r²SCAN shifted to the HSE06 gap run on Y3AmS6 (P21/m) finished: zero-frequency electronic refractive index = 2.78, electronic part of the relative permittivity (ε_el) = 7.73, RI at 589 nm = 2.28, birefringence in the long-wavelength limit = 0.343, double refraction for 589 nm light = 0.690, absorption threshold for vertical transitions at α = 1 μm⁻¹ = 1.23 eV